Calculated properties

Within PBE0-D3(BJ) on r2SCAN+rVV10 geometries, the reaction Si-O + H2O → Si-OH + H-O of one molecule with one Si-O bond in amorphous SiO2 (densified) (one bond selected for low ETS, r = 1.65 Å, CN(attacked Si) = 4 O, CN(leaving O) = 2 Si, θ(Si–O–Si) = 123°) (remark: barely checked against measurements; the glass is a bond-switching model; probably about 0.2 eV too low, to judge by coupled cluster on molecules) is found to have a reaction barrier measured from the free molecule and the empty glass of 0.07 eV and a ΔE‡ relative to the molecule's lowest minimum beside the bond of 0.52 eV.